DFT results

TiFeNiAl (#216) / HSE06 (remark: doubtful) / calculated energy band gap 0.0 eV
C₇H₄F₂Se (#11) / HISS+SOC / calculated energy band gap 2.2 eV
cubic perovskite BaNpO₃ / HSE06 (remark: doubtful) / calculated energy band gap 0.0 eV
InGaPSb (P2221), +2% biaxial strain in the (001) plane / vdW-DF-C09 / calculated energy band gap 0.0 eV